Simulation summary

MACE-MPA-0 (machine-learned potential) predicts that NbVIr6 in P-6m2, #187 has a mean atomic volume of 14.6 Å³/atom.

HSE06 hybrid DFT predicts that Sr_Ba in BaCa2Au2 in Cmc21, #36 (on 1 of 6 sublattice sites) has a substitution energy E_sub of 0.01 eV.

r2SCAN meta-GGA predicts that Au_Cu in Nb2Ni9Cu in P4/mmm, #123 (on 1 of 4 sublattice sites) has an electronic density of states near the Fermi level (within about 0.4 eV) of 0.615 states/eV per atom.

r2SCAN meta-GGA predicts that VCoSi(001) in Pnma, #62 (film 13.5 angstroms in thickness) has an average nearest-neighbor distance ⟨d_NN⟩ of 2.314 Å, a distance between the top and bottom atomic planes of the slab of 12.10 Å and a shortest interatomic contact of 2.220 Å.

HSE06 hybrid DFT predicts that V_Se⁰ in CuIn2S2Se2 in C2, #5 (cell size N_atoms = 35) has an electronic density of states near the Fermi level (within about 0.4 eV) of 0.434 states/eV per atom.

r2SCAN meta-GGA predicts that InGaAl3P5 in Imm2, #44 has a harmonic average of the effective mass of holes over crystal directions of 0.321 m₀.

vdW-DF2 gives Ti_Sc in ScZrRh2 in P4/mmm, #123 (on 1 of 8 sublattice sites) an electronic density of states near the Fermi level (within about 0.4 eV) of 0.899 states/eV per atom.

DFT (PBEsol) predicts that As substituting for Ge in PdGeS in Pca21 (1 in 8) has a substitution energy E_sub of 0.36 eV.

r2SCAN meta-GGA predicts that V_Ag⁰ (next to 1 O and 1 S) in Ag2In2SO3 in Pm, #6 (32-atom supercell, elemental reference states) (remark: doubtful: it includes the strain energy of another functional's geometry) has an E_form of 0.47 eV.

DFT (PBEsol) gives Zr6MnPb2 in P-62m, #189 a heat of formation of -0.25 eV per atom.

MACE-MPA-0 (machine-learned potential) gives BaPb7Si4O16 in Pm a maximum zone-centre phonon frequency ω_max of the modelled cell of 879.5 1/cm.

SevenNet-0 (machine-learned potential) gives Ag2ZnF5(001) in Cmcm, #63 (film 10.6 angstroms in thickness) an E_surf of 0.15 J/m².

r²SCAN+D3(BJ) gives a freestanding sheet of AlPSe3 in R3, #146 (1L) a heat of formation of -0.39 eV per atom.

r2SCAN meta-GGA predicts that CaLaPTe in R3m has a heat of formation of -1.82 eV per atom.

HISS gives the (010) surface of MgPtPd4 in Cmmm (5.8 Å film) an electronic density of states near the Fermi level (within about 0.2 eV) of 0.730 states/eV per atom.

rev-vdW-DF2 gives Nb_Hf in Sc3HfPd4 in R-3m, #166 (on 1 of 4 sublattice sites) (remark: doubtful: it includes the strain energy of another functional's geometry) a substitution energy E_sub of 1.60 eV.

HSE06 hybrid DFT predicts that ThCuAsO(100) in P4/nmm, #129 (film 5.9 angstroms in thickness) (remark: doubtful: it includes the strain energy of another functional's geometry) has an E_surf of 1.50 J/m².

HISS predicts that Sr2MgSn(110) in Fm-3m, #225 (film 11.3 angstroms in thickness) (remark: doubtful: it includes the strain energy of another functional's geometry) has an E_surf of 0.55 J/m².

r2SCAN meta-GGA predicts that Ag_Pd in BaPd2Al3 in P6/mmm, #191 (on 1 of 12 sublattice sites) has a substitution energy E_sub of 1.10 eV.

DFT (PBEsol) gives Co4Ni5Pt in Amm2, #38 (remark: doubtful: it relaxed to a cell whose proportions differ from the given one's by over 8%) a heat of formation of -0.02 eV per atom.

DFT (PBEsol) predicts that Au_Ni in ScNi4Ga in F-43m, #216 (on 1 of 16 sublattice sites) has a substitution energy E_sub of 0.46 eV.

r2SCAN meta-GGA predicts that Ti3CrN4(11-20) in R-3m, #166 (film 4.5 angstroms in thickness) (remark: doubtful) has an E_surf of 2.97 J/m².

vdW-DF-cx predicts that Sr2ScSbO6 in I4/m, #87 has a theoretical widest band gap in the vicinity of the Fermi level of 3.657 eV and a theoretical highest occupied to lowest unoccupied eigenvalue gap of 3.657 eV.

PET-OMAD-S+D3(BJ) (machine-learned potential) gives V_Pb⁰ (site 2 of 2) in Mg2Pb3S5 in C2/m, #12 (40-atom supercell, elemental reference states) an E_form of 1.91 eV.